hydroxylated (-111) surface of monoclinic ZrO2 with 4.5 bridging OH groups per nm², N atom (in C2H7NOZr; bonded to 2 C and Zr, and to Zr of the surface) of the adsorbed product of the step (O)2Zr(NMe2)2* + H2O → (O)2Zr(NMe2)(OH)* + HNMe2 (earlier: Zr(NMe2)4 binds at O-H and loses NMe2 as HNMe2, then the grafted group loses NMe2 as HNMe2 to another O-H), coverage 0.75 per nm² / HSE06 ΔSCF on r2SCAN+rVV10 geometries (remark: not checked against measurements; the product may have lower forms) / core-level shift (CLS) of N 1s relative to N with 2 C and one Zr as bonded neighbours in the isolated Zr(NMe2)4 molecule -0.63 eV
Si3N4 on (111)-oriented Si, N atom (bonded to 1 H at 1.02 Å and 2 Si at 1.70 to 1.73 Å; 0.9 Å into the amorphous Si3N4 from the interface) in a stack / HSE06 ΔSCF (remark: atoms' shifts narrowly missed their lab check; one small model of the interface) / N 1s core-level shift with respect to the mean binding energy in the a-Si3N4 interior -0.44 eV